Calculated properties

We ran r2SCAN+rVV10 on a gain peak (mostly the symmetric C-H stretch of CH3 bonded to N; the higher in wavenumber of 2 such) in the infrared difference spectrum (after less before, reacting groups only, field normal to the surface, 20 cm-1 line width) of the step O-H* + SiMe2(NMe2)2 → O-SiMe(NMe2)2* + CH4 on α-cristobalite SiO<sub>2</sub>(101) slab bearing 4.9 single silanols (≡Si-OH) per square nanometer of surface (cell area 1.6 nm²) (remark: such values missed their lab check in r2SCAN+rVV10; the product may have lower forms) and found that its harmonic vibrational frequency is 2974 1/cm.